crystal, space group, theory, calculated Eg [eV]
AgAuTe, Cmcm, HSE06 hybrid DFT, 0.75
Ba5O4S, C2/m, rev-vdW-DF2, 2.04